First-principles data

When perovskite BaZrO3 with 1 Zr substituting for Ba and 1 Ba vacancy per 8 formula units (lowest arrangement found, stress-free, space group Pmm2, pseudocubic axes a ≤ b ≤ c) is calculated with PBEsol (remark: not checked against measurements; includes local shifts around the defects), the average polar displacement of Zr along a is 0.000 angstrom, the avg. Zr polar shift ∥ b is 0.000 angstrom and the c component of the average Zr polar displacement is 0.182 angstrom.

When SrZrO3 in the perovskite structure with 1 La and 1 N substituting for Sr and O, respectively, per 8 f.u. (lowest arrangement found, stress-free, space group Pm, pseudocubic axes a ≤ b ≤ c) is calculated with LDA (remark: not checked against measurements; includes local shifts around the defects), the average polar displacement of Zr along a is 0.000 angstrom, the avg. Zr polar shift ∥ b is 0.005 angstrom and the c component of the average Zr polar displacement is 0.000 angstrom.

We ran LDA on BaZrO3 perovskite (1 Y replacing Zr, 1 H interstitial, 8-f.u. cell) (lowest arrangement found, stress-free, space group P1, pseudocubic axes a ≤ b ≤ c) (remark: not checked against measurements; includes local shifts around the defects) and found that its average polar displacement of Zr along a is 0.016 angstrom, its avg. Zr polar shift ∥ b is 0.010 angstrom and its c component of the average Zr polar displacement is 0.000 angstrom.

When a coherent, periodic (111) multilayer of perovskite-phase SrZrO3 and BaZrO3 (1 and 1 cation planes in turn, stress-free, space group Pmn21, pseudocubic axes a ≤ b ≤ c) is calculated with PBEsol (remark: not checked against measurements), the average polar displacement of Zr along a is 0.000 angstrom, the avg. Zr polar shift ∥ b is 0.011 angstrom and the c component of the average Zr polar displacement is 0.011 angstrom.

When SrZrO3 perovskite (1 Al replacing Zr, 1 H interstitial, 8-f.u. cell) (lowest arrangement found, stress-free, space group P1, pseudocubic axes a ≤ b ≤ c) is calculated with LDA (remark: not checked against measurements; includes local shifts around the defects), the average polar displacement of Zr along a is 0.012 angstrom, the avg. Zr polar shift ∥ b is 0.005 angstrom and the c component of the average Zr polar displacement is 0.005 angstrom.